DFT-PBEsol run on Sn4SeTe3 (P2/c), (010) surface, 8.8 Å film finished: mean nearest-neighbour distance = 2.896 Å, distance between the top and bottom atomic planes of the slab = 6.763 Å, closest atom–atom distance = 2.778 Å
DFT-r2SCAN run on (100)-oriented ZrIn2Ga surface (I4/mmm), 6.1 Å thick finished: mean nearest-neighbour distance = 2.887 Å, distance between the top and bottom atomic planes of the slab = 4.361 Å, closest atom–atom distance = 2.767 Å
DFT-r2SCAN run on Rb2CuAuCl2Br4 (I4/mmm), (100) surface, 7.4 Å film finished: mean nearest-neighbour distance = 2.594 Å, distance between the top and bottom atomic planes of the slab = 7.154 Å, closest atom–atom distance = 2.125 Å
DFT-r2SCAN run on Hf2CN (P4/nmm), (110) surface, 6.8 Å film finished: mean nearest-neighbour distance = 2.214 Å, distance between the top and bottom atomic planes of the slab = 4.744 Å, closest atom–atom distance = 2.153 Å
DFT-r2SCAN run on (10-10)-oriented Yb3AuIn3Ge2 surface (P-62m), 6.3 Å thick finished: mean nearest-neighbour distance = 2.864 Å, distance between the top and bottom atomic planes of the slab = 5.105 Å, closest atom–atom distance = 2.753 Å
DFT-PBEsol run on ZnAl3, (110) thin film, parent-cubic {100} orientation, thickness of about 8 Å, with replacement of the outermost aluminum by indium finished: mean nearest-neighbour distance = 2.740 Å, geometric thickness (center to center of the outermost atoms) = 7.340 Å, distance from a substituted site to the nearest host atom in the film = 2.761 Å
DFT-r2SCAN run on (110)-oriented TiAuAl surface (I4mm), 8.3 Å thick finished: mean nearest-neighbour distance = 2.707 Å, distance between the top and bottom atomic planes of the slab = 6.284 Å, closest atom–atom distance = 2.659 Å
DFT-HSE06 run on (100)-oriented CsBi2F7 surface (Cmmm), 14.5 Å thick finished: mean nearest-neighbour distance = 2.352 Å, distance between the top and bottom atomic planes of the slab = 13.78 Å, closest atom–atom distance = 2.140 Å
DFT-PBEsol run on (11-20)-oriented hexagonal close-packed Ni surface, 3.7 Å thick finished: mean nearest-neighbour distance = 2.304 Å, distance between the top and bottom atomic planes of the slab = 2.263 Å, closest atom–atom distance = 2.263 Å
DFT-r2SCAN run on (100)-oriented AgAl3 surface (P4/nmm), 7.2 Å thick finished: mean nearest-neighbour distance = 2.749 Å, distance between the top and bottom atomic planes of the slab = 5.676 Å, closest atom–atom distance = 2.694 Å
DFT-r2SCAN run on MoIr (P4/mmm), (110) surface, 5.8 Å film finished: mean nearest-neighbour distance = 2.694 Å, distance between the top and bottom atomic planes of the slab = 3.808 Å, closest atom–atom distance = 2.679 Å
DFT-PBEsol run on (110)-oriented MnFeAl surface (I4mm), 9.4 Å thick (remark: doubtful) finished: mean nearest-neighbour distance = 2.334 Å, distance between the top and bottom atomic planes of the slab = 8.016 Å, closest atom–atom distance = 2.186 Å
DFT-r2SCAN run on (010)-oriented CoCu2Al surface (C2/m), 8.1 Å thick finished: mean nearest-neighbour distance = 2.430 Å, distance between the top and bottom atomic planes of the slab = 6.733 Å, closest atom–atom distance = 2.418 Å
DFT-r2SCAN run on (100)-oriented ZrTiZnGa surface (I-4m2), 8.3 Å thick finished: mean nearest-neighbour distance = 2.779 Å, distance between the top and bottom atomic planes of the slab = 6.375 Å, closest atom–atom distance = 2.725 Å
DFT-r2SCAN run on (110)-oriented Rh4Al surface (I4/m), 12.6 Å thick finished: mean nearest-neighbour distance = 2.570 Å, distance between the top and bottom atomic planes of the slab = 11.38 Å, closest atom–atom distance = 2.488 Å
DFT-r2SCAN run on (10-10)-oriented ScAgGa surface (P-62m), 12.8 Å thick finished: mean nearest-neighbour distance = 2.743 Å, distance between the top and bottom atomic planes of the slab = 11.21 Å, closest atom–atom distance = 2.664 Å
DFT-r2SCAN run on (010)-oriented Pt6AuCu5 surface (Immm), 10.9 Å thick finished: mean nearest-neighbour distance = 2.602 Å, distance between the top and bottom atomic planes of the slab = 10.55 Å, closest atom–atom distance = 2.540 Å
DFT-r2SCAN run on (110)-oriented TiRuPtAl surface (P4mm), 6.6 Å thick finished: mean nearest-neighbour distance = 2.556 Å, distance between the top and bottom atomic planes of the slab = 4.579 Å, closest atom–atom distance = 2.469 Å
DFT-PBEsol run on (100)-oriented BaUTe4 surface (C2/m), 18.4 Å thick finished: mean nearest-neighbour distance = 3.069 Å, distance between the top and bottom atomic planes of the slab = 16.13 Å, closest atom–atom distance = 2.811 Å
DFT-HSE06 run on (100)-oriented KNaLaNbO5 surface (P4/nmm), 8.6 Å thick finished: mean nearest-neighbour distance = 2.081 Å, distance between the top and bottom atomic planes of the slab = 9.651 Å, closest atom–atom distance = 1.781 Å
DFT-HSE06 run on (110)-oriented Mg2Nb2O7 surface (C2/m), 15.5 Å thick finished: mean nearest-neighbour distance = 1.892 Å, distance between the top and bottom atomic planes of the slab = 14.48 Å, closest atom–atom distance = 1.823 Å
DFT-r2SCAN run on (010)-oriented Pt2Au2Cu3 surface (P-1), 10.7 Å thick finished: mean nearest-neighbour distance = 2.599 Å, distance between the top and bottom atomic planes of the slab = 9.787 Å, closest atom–atom distance = 2.560 Å
DFT-PBEsol run on Sc5Bi4Se, (001) thin film, thickness: approx. 15 Å, indexing: ordered cell, substitution: In for outermost Bi finished: mean nearest-neighbour distance = 2.810 Å, geometric thickness (center to center of the outermost atoms) = 12.54 Å, distance from a substituted site to the nearest host atom in the film = 2.981 Å
DFT-r2SCAN run on Mg4Zn3 (P63/m), (0001) surface, 4.6 Å film finished: mean nearest-neighbour distance = 2.794 Å, distance between the top and bottom atomic planes of the slab = 2.598 Å, closest atom–atom distance = 2.737 Å
DFT-r2SCAN run on (101)-oriented ordered Hf2.5Ti0.5Rh2 surface (P4/mmm), 9.6 Å thick finished: mean nearest-neighbour distance = 2.721 Å, distance between the top and bottom atomic planes of the slab = 8.700 Å, closest atom–atom distance = 2.615 Å
DFT-PBEsol run on (110)-oriented CrTaC2 surface (P4/mmm), 4.3 Å thick finished: mean nearest-neighbour distance = 1.991 Å, distance between the top and bottom atomic planes of the slab = 2.103 Å, closest atom–atom distance = 1.923 Å
DFT-r2SCAN run on (001)-oriented Ni5Si surface (Pmmn), 9.8 Å thick finished: mean nearest-neighbour distance = 2.378 Å, distance between the top and bottom atomic planes of the slab = 8.370 Å, closest atom–atom distance = 2.353 Å
DFT-HSE06 run on (11-20)-oriented ordered K1.5Na1.5Bi surface (P3m1), 8.4 Å thick finished: mean nearest-neighbour distance = 3.322 Å, distance between the top and bottom atomic planes of the slab = 8.549 Å, closest atom–atom distance = 3.076 Å
DFT-PBEsol run on Fe3Sn, (10-10) thin film, ~9 Å thick, outermost Sn replaced by Pb finished: mean nearest-neighbour distance = 2.444 Å, geometric thickness (center to center of the outermost atoms) = 8.307 Å, distance from a substituted site to the nearest host atom in the film = 2.740 Å
DFT-r2SCAN run on (001)-oriented TiTa surface (P4/nmm), 6.4 Å thick finished: mean nearest-neighbour distance = 2.782 Å, distance between the top and bottom atomic planes of the slab = 4.622 Å, closest atom–atom distance = 2.782 Å
DFT-r2SCAN run on (100)-oriented Sr5O4 surface (I4/m), 8.2 Å thick finished: mean nearest-neighbour distance = 2.401 Å, distance between the top and bottom atomic planes of the slab = 7.294 Å, closest atom–atom distance = 2.266 Å
DFT-r2SCAN run on (11-20)-oriented MgPbSSe surface (P-6m2), 3.9 Å thick finished: mean nearest-neighbour distance = 2.619 Å, distance between the top and bottom atomic planes of the slab = 2.158 Å, closest atom–atom distance = 2.509 Å